With HSE06, we obtain for rhombohedral AgBC₄PN₃ (space group R3m) a volume per atom of 21 A^3/atom.
Calculations on tetragonal BeZn₄S₅ (space group I4̄m2) with PET-OMAD-S (machine-learned potential) yield a volume per atom of 18 A^3/atom.
With PET-OMat-S+D3(BJ) (machine-learned potential), we obtain for InGaSSe (space group Cm) a volume per atom of 24 A^3/atom.
Calculations on orthorhombic CoPt₆Ni₅ (space group Cmmm) with EAM (force field) yield a volume per atom of 13 A^3/atom.